Computed values

crystal & space group & case & functional & remark & result \\
\hline
Sc$_{2}$SbSe(100) slab & Pnma & 13.5 Å thick layer & PBEsol & - & N(E) within ~0.2 eV of E$_{F}$ 0.582 states/eV per atom \\
ordered SrAg$_{2}$Sb$_{0.5}$As$_{1.5}$ & C222 & Sn$_\text{As}$ center (8-fold site), 1 of 9 replaced & HSE06 & - & N(E) within ~0.4 eV of E$_{F}$ 0.210 states/eV per atom \\
RuIrNi2Al4 & R-3m & (11-20) surface, 6.2 Å film & PBEsol & - & surface energy γ 1.92 J/m2 \\
TaGaBaO$_{5}$ & C2/c & - & HSE06 & - & computed maximum gap around the Fermi energy 5.052 eV; computed highest occupied to lowest unoccupied eigenvalue gap 5.052 eV \\
MgSnF$_{6}$ (magnesium hexafluorostannate) & R-3 & (11-20) slab, 10.6 Å thick layer & PBEsol & - & electron affinity 4.80 eV \\
Ir$_{2}$Mo(100) slab & Pnma & 7.1 Å thick layer & PBEsol & - & surface energy γ 3.31 J/m2 \\
CuCsF$_{3}$(100) slab & P4/mbm & 6.4 Å thick layer & EV93 & - & N(E) within ~0.2 eV of E$_{F}$ 0.270 states/eV per atom; spin polarization P close to the Fermi level 7.41 %; maximum site-projected spin moment 0.207 Bohr magnetons \\
CsZnAs & P-6m2 & neutral Cs vacancy, 36-atom cell, from the pure elements & r2SCAN & doubtful & defect formation enthalpy ΔH$_{f}$ 1.73 eV \\
AlSrBa$_{2}$O & P4/mmm & - & r2SCAN & - & N(E) within ~0.4 eV of E$_{F}$ 0.655 states/eV per atom; Hill-averaged shear modulus G$_{H}$ 21.39 GPa; VRH Young's modulus 53.69 GPa; C11 59.72 GPa; C12 16.00 GPa; C13 29.11 GPa \\
spinel nickel germanate & - & P$_\text{O}$ center, 1 of 32 replaced & PBEsol & - & substitution energy 3.64 eV \\
ordered WSe$_{0.5}$Te$_{1.5}$ & P2$_{1}$/m & 2D sheet, 2 ML & vdW-DF2 & - & electron affinity 3.98 eV \\
TiCrAgS$_{4}$ & P2/m & - & PBEsol & - & lattice parameter a 5.858 Å; length of lattice vector b 3.423 Å; c 12.36 Å \\
VS & Pnma & (110) surface, 8.3 Å film & vdW-DF-cx & doubtful: it includes the strain energy of another functional's geometry & surface energy γ 1.86 J/m2 \\
ordered Sc$_{0.125}$In$_{0.375}$Ga$_{0.5}$N & Pm & As$_\text{N}$ center (site 8 of 8), 1 of 16 replaced & PBEsol & - & substitution energy 1.41 eV \\
Ga$_{2}$Zr$_{2}$La(100) slab & I4/mmm & 6.4 Å thick layer & AM05 & - & workfunction 2.74 eV \\
MgCaSb & I4/mmm & - & PET-OMat-S (machine-learned potential) & - & softest optical mode frequency at q = 0 (negative if unstable) 73.88 cm-1 \\